Task: estimate the HSE06 result for LuAuIn (P-62m) (r2SCAN structure).
Answer: average Fermi velocity 7.84 ×10⁵ m/s